Calculated properties

* orthorhombic Ag₂S (silver sulfide) (space group #19), (001) facet, d_slab = 10.6 Å: DFT (r2SCAN) ionization potential 5.54 eV
* hexagonal NiCl₂ (nickel chloride) (space group #186), 2D sheet, number of layers: 2: rVV10 ionization potential 6.81 eV